formula & case & theory & remark & Gibbs energy of the reactant complex relative to the separated reactants (25 °C) [kJ/mol] & Gibbs energy of the first transition state relative to the separated reactants (Si-O forms and H transfer, 25 °C) [kJ/mol] & Gibbs energy of the first intermediate relative to the separated reactants (adduct, 25 °C) [kJ/mol] & Gibbs energy of the second transition state relative to the separated reactants (H transfer, 25 °C) [kJ/mol] & Gibbs energy of the second intermediate relative to the separated reactants (adduct, 25 °C) [kJ/mol] & Gibbs energy of the product complex relative to the separated reactants (25 °C) [kJ/mol] \\
\hline
ethylenediamine-promoted hydrolytic cleavage of the Si–N bond of Si(NHSiH3)3-NH2 (a cluster representing silicon nitride) in water & explicit solvation by 3 further H2O, 1 mol dm⁻³ etchant, by an associative mechanism & r2SCAN-D4/SMD//B3LYP-D4 & this method missed its lab check & 16.5 & 53.8 & 44.6 & 43.1 & 11.5 & -50.3 \\